DFT results

Formula	Symmetry	System	Functional	Remark	Result	experiment
Ca7SnTe8F48 (10-14) surface	R3m	-	r²SCAN	-	surface energy 0.19 J/m2	-
KMg6AlGe3O13(OH)F	P-1	-	r²SCAN	-	volume 11.8 Å³/atom	-
Ba5SrIn4O12	Cmmm	(010) surface	r²SCAN	-	surface energy 0.67 J/m2	-
Fe4CoAs4	I4/m	-	r²SCAN	-	formation energy -0.05 eV/atom	-
MoRu7	P-6m2	-	r²SCAN	-	shear modulus 196 GPa; Young's modulus 490 GPa	-
Ga2S3	P-31m	-	rev-vdW-DF2	-	density 3.72 g/cm³; energy above competing phases 46 meV/atom	Ga2S3 (β): density = 3.63 g/cm³ (300 K)
Ni9ZnGa2	P4/mmm	-	r²SCAN	-	volume 11.1 Å³/atom	-
NiNb3F18	P321	-	HSE06	-	calculated band gap with spin-orbit coupling 3.28 eV	-
TlCoRhO4	Pnma	-	r²SCAN	-	formation energy -0.92 eV/atom	-
LaMgGe	P4/nmm	-	r²SCAN	-	formation energy -0.71 eV/atom	-
Ag	P-31m	-	r²SCAN+rVV10	with most of the surface rearranged	mean surface energy of the equilibrium shape 1.01 J/m²; share of the equilibrium shape on its main form of face 38 %; flatness of the equilibrium shape 1.23; elongation of the equilibrium shape 1; sphericity of the equilibrium shape 0.93; formation energy of a 5 nm particle 0.216 eV per atom	Ag (Fm-3m): mean surface energy = 1.12 J/m² (at the melting point)
Be2Ge3As2Te	P-4m2	-	G0W0 from r²SCAN (with r²SCAN's spin-orbit coupling added)	-	calculated least direct gap by G0W0 with spin-orbit coupling 1.27 eV; calculated excess of the least direct gap over the band gap by G0W0 with spin-orbit coupling 0.00 eV	-
MnNi2Al3	P-3m1	Va_Mn[0], Mn-rich chemical potentials	r²SCAN	-	formation energy 0.22 eV	-
Mo2GaB2 (001) surface	I-4m2	slab: large	BEEF-vdW, on RPBE's structures	-	adsorption energy of CO by BEEF-vdW -0.38 eV	-
Ba2Sr2NiFeMo2O12	Pmmm	-	r²SCAN	-	magnetic moment 0.10 μB/atom	-
Ac2PtN3	Immm	(112) surface	r²SCAN+rVV10	-	surface energy 1.28 J/m2	-
La4Cu2O4(SO4)Se2	Ccce	-	HSEsol	-	magnetic moment 0.00 μB/atom	-
La2WMoN6	R3	neutral N vacancy, N-rich	r²SCAN	-	formation energy 1.32 eV	-
Rb4PbSnGe2	I-4	-	r²SCAN+rVV10	-	magnetic moment 0.00 μB/atom	-
AgAu2NbTe4 (001) surface	P-42m	-	r²SCAN+rVV10	may be polar	surface energy 0.51 J/m2	-
KLiBaSrH6	F-43m	-	r²SCAN	-	volume 16.4 Å³/atom	-
NbReO6	P21	-	r²SCAN+rVV10	-	shear modulus 38 GPa; Young's modulus 92 GPa	-
TaPd24Cu2Zn10Al11	P-3m1	-	r²SCAN	-	adsorption energy of H by r2SCAN -0.45 eV; adsorption energy of N by r2SCAN -0.92 eV; adsorption energy of H less that of N by r2SCAN 0.46 eV	-
GeMo31O47N	P1	-	r²SCAN+U	-	calculated band gap 2.19 eV	-
CaBePF	P4/nmm	-	HSE06 with spin-orbit coupling where it matters, averaged at 300 K, over all directions	-	mean hole mass in HSE06 0.54 mₑ	-
monoclinic TlGaSe2	C2/c	no spin	r²SCAN+rVV10	-	density 6.44 g/cm³; cohesive energy 3.36 eV/atom	TlGaSe2 (C2/c): density = 6.4 g/cm³
Cd2Pb3Bi	I41/amd	-	r²SCAN	-	calculated band gap 0.00 eV	-
Ag2HgSiSe4	Pmn21	-	HSE06	-	calculated least direct gap 1.03 eV; calculated band gap with spin-orbit coupling 1.02 eV	-
Sr3V5O12 (110) surface	Ia-3d	-	r²SCAN+U	-	adsorption energy of H on an anion -0.29 eV	-
Th7Zr3O20	P-1	-	r²SCAN	-	density 8.77 g/cm³; energy above competing phases 47 meV/atom; cohesive energy 7.86 eV/atom	-
ZnBeTe2	I-42d	-	DD-r²SCANH with spin-orbit coupling	-	excess of the least direct gap over the band gap by DD-r2SCANH 0.07 eV	-
GaZr2AsS2	P-4m2	-	r²SCAN	-	formation energy -1.39 eV/atom	-